{"formula": "cubic cesium lead bromide", "xc": "r2SCAN with spin-orbit coupling", "valley splitting energy at the top of the valence band with the r2SCAN meta-GGA [meV]": 0.000}